{"formula": "RuRh2In3", "sg": "I4/mmm, tetragonal", "case": "I4/mmm order with 67% unlike pairs", "xc": "PBEsol", "ΔH_f [eV atom⁻¹]": -0.31}
{"formula": "TiCoPtAl", "sg": "F-43m", "xc": "LDA", "net spin moment [μ_B/atom]": 0.22}